At the MACE-MPA-0 (machine-learned potential) level, ordered Ga0.5Al0.5As0.5Sb0.5 in P3m1 (at 2 GPa) shows a volume of 25.7 Å³/atom.